Computed values

r2SCAN+U gives La2CuTiO6 [P21/c] a ΔHf of -3.1 eV atom⁻¹.